formula	case	functional	remark	result
amorphous In-Zn oxide (In:Zn = 1:1)	O atom (bonded to 1 In and 3 Zn; 3.14 Å from the defect) at an O vacancy with one H 2.3 Å away (charge -1; as H on metal; the missing O was bonded to 1 In and 3 Zn; the metals nearest to the vacant site are In at 1.9 Å, Zn at 2.0 Å, Zn at 2.2 Å, Zn at 2.2 Å and In at 3.0 Å)	r2SCAN	such values missed their lab check; a learned potential made the glass; it may ionize in a larger cell; metals trap two of the electrons, and in HSE06 such forms are almost never as stable as charge +1	C_Q (e²qQ/h) of ¹⁷O -1.97 MHz; EFG tensor asymmetry 0.69
amorphous In-Zn mixed oxide with a molar In-to-Zn ratio of 1:2	O atom (neighbours Zn at 1.94 Å (which has 4 O), Zn at 2.03 Å (3 O), In at 2.11 Å (5 O), Zn at 2.22 Å (5 O); 3.25 Å from the defect) at an O vacancy (charge 0; the missing O was bonded to 3 In and 2 Zn; nearest metals Zn at 1.6 Å, In at 1.9 Å, In at 2.4 Å, Zn at 2.4 Å and In at 2.7 Å)	LAK on r2SCAN geometries	such values missed their lab check; a learned potential made the glass; includes a lasting rearrangement of the glass	C_Q (e²qQ/h) of ¹⁷O -2.30 MHz; EFG tensor asymmetry 0.68
amorphous Ga-Zn mixed oxide with a molar Ga-to-Zn ratio of 1:1	O atom (neighbours Ga at 1.84 Å (which has 4 O), Zn at 1.92 Å (3 O), Zn at 1.93 Å (4 O); 2.82 Å from the defect) at an O vacancy holding one H (charge -1; as H on metal; the missing O was bonded to 1 Ga and 3 Zn; nearest metals Zn at 1.7 Å, Zn at 1.9 Å, Ga at 2.2 Å, Zn at 2.6 Å and Ga at 3.2 Å)	r2SCAN	such values missed their lab check; a learned potential made the glass; metals trap two of the electrons	C_Q (e²qQ/h) of ¹⁷O 4.59 MHz; EFG tensor asymmetry 0.51
amorphous Ga-Zn oxide (Ga:Zn = 1:2)	O atom (bonded to 1 Ga and 2 Zn; 2.76 Å from the defect) at interstitial H (charge -1; as H on metal; nearest metals Ga at 1.5 Å, Ga at 2.6 Å, Zn at 2.9 Å, Zn at 3.0 Å and Ga at 3.1 Å)	LAK on r2SCAN geometries	such values missed their lab check; a learned potential made the glass; usually not the lowest form at this charge; includes a lasting rearrangement of the glass	C_Q (e²qQ/h) of ¹⁷O 5.40 MHz
amorphous Ga-Zn mixed oxide with a molar Ga-to-Zn ratio of 5:1	O atom (bonded to 3 Ga at 1.82 to 1.92 Å) (the lower in coupling of 2 such), quenched, defect-free, sample ID 4	r2SCAN	such values missed their lab check; a learned potential made the glass	C_Q (e²qQ/h) of ¹⁷O 5.16 MHz; EFG tensor asymmetry 0.40
amorphous In-Ga mixed oxide with a molar In-to-Ga ratio of 3:1	O atom (bonded to 3 In and 1 Ga at 1.85 to 2.60 Å), quenched, defect-free, sample ID 5	r2SCAN	such values missed their lab check; a learned potential made the glass	C_Q (e²qQ/h) of ¹⁷O 3.85 MHz; EFG tensor asymmetry 0.12
Ga$_2$O$_3$ with an amorphous structure	O atom (bonded to 3 Ga at 1.83 to 2.07 Å), quenched, defect-free, sample ID 7	HSE06 on r2SCAN geometries	such values missed their lab check; a learned potential made the glass	C_Q (e²qQ/h) of ¹⁷O 5.47 MHz
amorphous InGaZnO_x (In/Ga/Zn molar ratio 3/1/1)	O atom (bonded to 3 In; 2.73 Å from the defect) at an O vacancy with one H 4.0 Å away (charge -1; as H on metal; the missing O was bonded to 2 In and 2 Zn; the metals nearest to the vacant site are Ga at 1.6 Å, In at 1.6 Å, Zn at 2.1 Å, Ga at 3.2 Å and Zn at 3.4 Å)	LAK on r2SCAN geometries	such values missed their lab check; a learned potential made the glass; it may ionize in a larger cell; metals trap two of the electrons, and in HSE06 such forms are almost never as stable as charge +1	C_Q (e²qQ/h) of ¹⁷O 5.61 MHz
amorphous InGaZnO_x (In/Ga/Zn molar ratio 4/1/1)	O atom (bonded to 2 In and 1 Ga; 3.33 Å from the defect) at interstitial H (charge -1; as H on metal; nearest metals Ga at 1.6 Å, In at 2.8 Å, In at 3.1 Å, In at 3.3 Å and Ga at 3.3 Å)	HSE06 on r2SCAN geometries	such values missed their lab check; a learned potential made the glass; usually not the lowest form at this charge	C_Q (e²qQ/h) of ¹⁷O 4.36 MHz
amorphous InGaZnO_x (In/Ga/Zn molar ratio 1/4/1)	O atom (bonded to 1 In, 2 Ga and 1 Zn; 3.38 Å from the defect) at interstitial H (charge +1; as a hydroxyl; nearest metals Zn at 2.4 Å, Ga at 2.5 Å, Ga at 2.5 Å, In at 2.7 Å and In at 2.8 Å)	r2SCAN	such values missed their lab check; a learned potential made the glass	C_Q (e²qQ/h) of ¹⁷O 3.37 MHz; EFG tensor asymmetry 0.20
amorphous In-Zn oxide (In:Zn = 1:5)	O atom (bonded to 3 In and 2 Zn; to 3 In and 1 Zn without the defect; 3.14 Å from the defect) at an O vacancy holding one H (charge +1; as H on metal; the missing O was bonded to 1 In and 3 Zn; nearest metals In at 2.0 Å, Zn at 2.1 Å, Zn at 2.3 Å, Zn at 3.1 Å and Zn at 3.2 Å)	r2SCAN	such values missed their lab check; a learned potential made the glass	C_Q (e²qQ/h) of ¹⁷O -1.73 MHz; EFG tensor asymmetry 0.49
amorphous InGaZnO_x (In/Ga/Zn molar ratio 2/1/3)	O atom (bonded to 1 Ga and 2 Zn at 1.80 to 1.92 Å), quenched, defect-free, sample ID 7	r2SCAN	such values missed their lab check; a learned potential made the glass	C_Q (e²qQ/h) of ¹⁷O 5.18 MHz; EFG tensor asymmetry 0.29
amorphous In-Ga mixed oxide with a molar In-to-Ga ratio of 1:2	O atom (bonded to 1 In and 2 Ga; 3.67 Å from the defect) at an O vacancy (charge +2; the missing O was bonded to 3 Ga; nearest metals Ga at 1.8 Å, Ga at 2.1 Å, Ga at 2.8 Å, In at 3.1 Å and Ga at 3.5 Å)	r2SCAN	such values missed their lab check; a learned potential made the glass	C_Q (e²qQ/h) of ¹⁷O 4.76 MHz; EFG tensor asymmetry 0.54
amorphous Ga-Zn mixed oxide with a molar Ga-to-Zn ratio of 2:1	O atom (bonded to 2 Ga and 1 Zn at 1.86 to 1.95 Å) (the lower in coupling of 2 such), quenched, defect-free, sample ID 5	HSE06 on r2SCAN geometries	such values missed their lab check; a learned potential made the glass	C_Q (e²qQ/h) of ¹⁷O 5.84 MHz
amorphous In-Zn mixed oxide with a molar In-to-Zn ratio of 5:1	O atom (bonded to 4 In at 2.12 to 2.30 Å), quenched, defect-free, sample ID 7	r2SCAN	such values missed their lab check; a learned potential made the glass	C_Q (e²qQ/h) of ¹⁷O -2.29 MHz; EFG tensor asymmetry 0.60
amorphous InGaZnO_x (In/Ga/Zn molar ratio 1/1/4)	O atom (bonded to 1 Ga and 3 Zn; 2.74 Å from the defect) at interstitial H (charge -1; as H on metal; nearest metals Zn at 1.6 Å, Zn at 1.8 Å, Zn at 2.7 Å, Zn at 3.0 Å and Ga at 3.1 Å)	LAK on r2SCAN geometries	such values missed their lab check; a learned potential made the glass; usually not the lowest form at this charge	C_Q (e²qQ/h) of ¹⁷O -2.69 MHz